crystal & space group & theory & result \\
\hline
K₂Au₂ThSe₄ & No. 12 & r2SCAN+rVV10 & mean Bader charge (K) 0.81 e; mean Bader charge (Au) -0.12 e; mean Bader charge (Th) 2.20 e; mean Bader charge (Se) -0.89 e \\
La₆IrPt₂Br₃ & No. 12 & r2SCAN+rVV10 & mean Bader charge (La) 1.48 e; mean Bader charge (Ir) -2.18 e; mean Bader charge (Pt) -2.05 e; mean Bader charge (Br) -0.86 e \\
Ca₂AuIn & No. 123 & r2SCAN meta-GGA & mean Bader charge (Ca) 1.35 e; mean Bader charge (Au) -1.51 e; mean Bader charge (In) -1.18 e \\
Ba2CdSe3 & Pnma & r2SCAN+rVV10 & mean Bader charge (Ba) 1.46 e; mean Bader charge (Cd) 0.70 e; mean Bader charge (Se) -1.20 e \\
W₂MoTe₄S₂ & No. 156 & r2SCAN+rVV10 & mean Bader charge (W) 1.10 e; mean Bader charge (Mo) 0.63 e; mean Bader charge (Te) -0.32 e; mean Bader charge (S) -0.78 e \\
Sr₂CrSbO₆ & No. 14 & r2SCAN+U & mean Bader charge (Sr) 1.63 e; mean Bader charge (Cr) 1.92 e; mean Bader charge (Sb) 3.09 e; mean Bader charge (O) -1.38 e \\
LaAg₃F₆ & No. 14 & r2SCAN meta-GGA & mean Bader charge (Ag) 0.74 e; mean Bader charge (La) 2.37 e; mean Bader charge (F) -0.77 e \\
NiRh2Zn & P4/mmm & r2SCAN meta-GGA & mean Bader charge (Ni) 0.25 e; mean Bader charge (Rh) -0.36 e; mean Bader charge (Zn) 0.48 e \\
HfTi₂Ni₃PdAs₄ & No. 6 & r2SCAN meta-GGA & mean Bader charge (Hf) 1.65 e; mean Bader charge (Ti) 1.45 e; mean Bader charge (Ni) -0.15 e; mean Bader charge (Pd) -0.62 e; mean Bader charge (As) -0.87 e \\
Sr2Ir4AlGe3 & P-4m2 & r2SCAN meta-GGA & mean Bader charge (Sr) 1.40 e; mean Bader charge (Ir) -1.39 e; mean Bader charge (Al) 1.92 e; mean Bader charge (Ge) 0.27 e \\
Ag₃Sb₃O₆(PO₄)₂ & No. 14 & r2SCAN meta-GGA & mean Bader charge (Ag) 0.74 e; mean Bader charge (Sb) 3.17 e; mean Bader charge (P) 3.87 e; mean Bader charge (O) -1.39 e \\
AgCuIrF₆ & No. 102 & r2SCAN meta-GGA & mean Bader charge (Ag) 0.89 e; mean Bader charge (Cu) 1.28 e; mean Bader charge (Ir) 1.83 e; mean Bader charge (F) -0.67 e \\
C₁₁H₇Cl₂NS & No. 4 & r2SCAN+rVV10 & mean Bader charge (C) 0.09 e; mean Bader charge (H) 0.07 e; mean Bader charge (N) -1.28 e; mean Bader charge (S) 0.19 e; mean Bader charge (Cl) -0.22 e \\
SrPt₁₂B₆ & No. 166 & r2SCAN meta-GGA & mean Bader charge (Sr) 1.59 e; mean Bader charge (Pt) -0.35 e; mean Bader charge (B) 0.44 e \\
EuSeO3 & Pnma & r2SCAN meta-GGA & mean Bader charge (Eu) 1.71 e; mean Bader charge (Se) 1.93 e; mean Bader charge (O) -1.22 e \\
Rh3IrZn2 & P4/mmm & r2SCAN meta-GGA & mean Bader charge (Rh) -0.26 e; mean Bader charge (Ir) -0.05 e; mean Bader charge (Zn) 0.42 e \\